{"formula": "Sc₅Ag₄In(110)", "sg": "P4/mmm", "case": "slab thickness = 4.8 Å", "xc": "HSEsol", "remark": "doubtful: it includes the strain energy of another functional's geometry", "surface energy [J/m2]": 1.29}
{"formula": "Sc₂CoAl₄Ge₂(100)", "sg": "I4/mmm", "case": "slab thickness = 4.0 Å", "xc": "DFT (PBEsol)", "surface energy [J/m2]": 1.61}
{"formula": "BaPdNiZn(112̄0)", "sg": "R3m", "case": "slab thickness = 8.6 Å", "xc": "SevenNet-0 (machine-learned potential)", "surface energy [J/m2]": 0.72}
{"formula": "AgAl5", "sg": "P-3m1", "case": "(10-10) surface, 9.9 Å film", "xc": "r2SCAN+SOC", "surface energy [J/m2]": 0.98}
{"formula": "LaGa₃Al(100)", "sg": "I4mm", "case": "slab thickness = 11.2 Å", "xc": "r2SCAN+SOC", "remark": "doubtful: it includes the strain energy of another functional's geometry", "surface energy [J/m2]": 0.69}
{"formula": "MgNi₄As₂(001)", "sg": "P4₂/mnm", "case": "slab thickness = 5.5 Å", "xc": "SevenNet-l3i5 (machine-learned potential)", "surface energy [J/m2]": 1.24}
{"formula": "Pd₃In(0001)", "sg": "P6₃/mmc", "case": "slab thickness = 20.4 Å", "xc": "r2SCAN meta-GGA", "surface energy [J/m2]": 1.31}
{"formula": "KGeVCl₆(112̄0)", "sg": "P312", "case": "slab thickness = 6.5 Å", "xc": "HSE06 hybrid DFT", "surface energy [J/m2]": 0.04}
{"formula": "BaPdSiGe₂(100)", "sg": "I4mm", "case": "slab thickness = 6.8 Å", "xc": "DFT (PBEsol)", "surface energy [J/m2]": 0.89}
{"formula": "KIrS₂(112̄0)", "sg": "R3̄m", "case": "slab thickness = 9.3 Å", "xc": "r2SCAN meta-GGA", "surface energy [J/m2]": 0.96}
{"formula": "Hf₃TiBi₂P₂(112̄0)", "sg": "P3m1", "case": "slab thickness = 5.6 Å", "xc": "r2SCAN meta-GGA", "surface energy [J/m2]": 1.43}
{"formula": "BaMg2AuZn", "sg": "I4mm", "case": "(100) surface, 6.7 Å film", "xc": "HSE06 hybrid DFT", "remark": "doubtful: it includes the strain energy of another functional's geometry", "surface energy [J/m2]": 0.67}
{"formula": "K₂SCl₄Br₂(101)", "sg": "I4/m", "case": "slab thickness = 11.3 Å", "xc": "PBEsol+D3(BJ)", "remark": "doubtful: it includes the strain energy of another functional's geometry", "surface energy [J/m2]": 0.26}
{"formula": "TiV₂Ir(110)", "sg": "Ama2", "case": "slab thickness = 9.8 Å", "xc": "r2SCAN+SOC", "remark": "doubtful: it includes the strain energy of another functional's geometry", "surface energy [J/m2]": 3.06}
{"formula": "Ca₃Pd₄Bi₂(001)", "sg": "C2/m", "case": "slab thickness = 8.9 Å", "xc": "r2SCAN meta-GGA", "surface energy [J/m2]": 0.81}
{"formula": "CaLaCuGa(110)", "sg": "F4̄3m", "case": "slab thickness = 7.7 Å", "xc": "HSE12s", "remark": "doubtful: it includes the strain energy of another functional's geometry", "surface energy [J/m2]": 0.82}
{"formula": "ZrAg₄(110)", "sg": "I4/m", "case": "slab thickness = 13.9 Å", "xc": "DFT (PBEsol)", "surface energy [J/m2]": 1.41}
{"formula": "Ag₂Al(100)", "sg": "P4/nmm", "case": "slab thickness = 5.7 Å", "xc": "HSE06 hybrid DFT", "remark": "doubtful: it includes the strain energy of another functional's geometry", "surface energy [J/m2]": 0.78}
{"formula": "AlB2-type vanadium diboride(101̄1)", "case": "slab thickness = 11.7 Å", "xc": "SevenNet-0 (machine-learned potential)", "surface energy [J/m2]": 1.95}
{"formula": "HfPdIn", "sg": "P-62m", "case": "(10-10) surface, 19.7 Å film", "xc": "r2SCAN meta-GGA", "surface energy [J/m2]": 1.76}
{"formula": "RuIr₅Ga₄(110)", "sg": "P4/mmm", "case": "slab thickness = 8.0 Å", "xc": "r2SCAN+SOC", "remark": "doubtful: it includes the strain energy of another functional's geometry", "surface energy [J/m2]": 1.87}
{"formula": "LaRhAsF(101)", "sg": "P4/nmm", "case": "slab thickness = 7.3 Å", "xc": "HSE12s", "remark": "doubtful: it includes the strain energy of another functional's geometry", "surface energy [J/m2]": 1.07}
{"formula": "Ag₂Al₃(101̄1)", "sg": "R3̄m", "case": "slab thickness = 7.6 Å", "xc": "r2SCAN+D4", "remark": "doubtful: it includes the strain energy of another functional's geometry", "surface energy [J/m2]": 1.17}
{"formula": "Ru₃Co₃Ni₂Al₄(100)", "sg": "P2/m", "case": "slab thickness = 18.2 Å", "xc": "DFT (PBEsol)", "surface energy [J/m2]": 2.36}
{"formula": "Y₃C(112̄0)", "sg": "R3̄m", "case": "slab thickness = 3.5 Å", "xc": "HSE06 hybrid DFT", "remark": "doubtful: it includes the strain energy of another functional's geometry", "surface energy [J/m2]": 1.01}
{"formula": "Hf₂Ni₂Zn₃(100)", "sg": "C2/m", "case": "slab thickness = 12.3 Å", "xc": "PET-OMat-S (machine-learned potential)", "surface energy [J/m2]": 1.81}
{"formula": "LaPt₂Ge(001)", "sg": "Pnma", "case": "slab thickness = 8.8 Å", "xc": "HSE06 hybrid DFT", "remark": "doubtful: it includes the strain energy of another functional's geometry", "surface energy [J/m2]": 1.24}
{"formula": "AgCoF₄(010)", "sg": "Cmmm", "case": "slab thickness = 14.5 Å", "xc": "vdW-DF2", "remark": "not the ground state; doubtful: it includes the strain energy of another functional's geometry", "surface energy [J/m2]": 0.21}
{"formula": "lithium aluminum selenide (LiAlSe₂)", "sg": "I4̄2d", "case": "(110) surface plane, slab thickness = 8.3 Å", "xc": "HSEsol", "remark": "doubtful: it includes the strain energy of another functional's geometry", "surface energy [J/m2]": 0.55}
{"formula": "Co2NiCu", "sg": "R3m", "case": "(11-20) surface, 7.4 Å film", "xc": "DFT (PBEsol)", "surface energy [J/m2]": 2.61}
{"formula": "Ag₄Cu₃(001)", "sg": "C2/m", "case": "slab thickness = 15.1 Å", "xc": "HSE06 hybrid DFT", "remark": "doubtful: it includes the strain energy of another functional's geometry", "surface energy [J/m2]": 0.90}
{"formula": "AuInTe2", "sg": "I-42m", "case": "(001) surface, 13.8 Å film", "xc": "HSE06 hybrid DFT", "surface energy [J/m2]": 0.04}